Simulation summary

Task: estimate the HSE06 result for a (110)-oriented surface of Ni₂Ge₃O₈ (space group C2/m) (9.8 Å thick film).
Answer: net magnetization 0.31 μB per atom

Task: estimate the PBEsol+D3(BJ) result for a substitutional Mg impurity at the Li site (site 1 of 2) in InLi₂NaF₆ (space group R3) (sublattice concentration 1/8) (remark: doubtful: it includes the strain energy of another functional's geometry).
Answer: energy of substitution -0.10 eV

Q: What does PBEsol give for a substitutional Zr impurity at the Hf site in Bi₂Pt₂HfMg (space group Fdd2) (sublattice concentration 1/4)?
A: The energy of substitution is -0.25 eV.

Q: What does r2SCAN+SOC give for a neutral Nb vacancy defect (site 2 of 6) in PtRuNb₁₄ (space group Cmmm) (32-atom cell, μi = μi(pure element))?
A: The defect formation energy is 3.13 eV.

Task: estimate the r2SCAN result for a (100)-oriented surface of SnTiZr (space group I4/mmm) (4.0 Å thick film) (remark: doubtful).
Answer: net magnetization 0.45 μB per atom

Q: What does r2SCAN+rVV10 give for O substituting for N (site 2 of 3) in Hf3Zr4N7 (space group R3) (1 in 14) (remark: doubtful)?
A: The energy of substitution is -1.29 eV.

Q: What does PET-OMat-S (machine-learned potential) give for Mn10B4GaGe (space group I422)?
A: The formation energy is -0.31 eV atom⁻¹.

Task: estimate the r2SCAN result for CoRh2Se2S2 (space group Imma).
Answer: atomic volume 17.1 Å³ per atom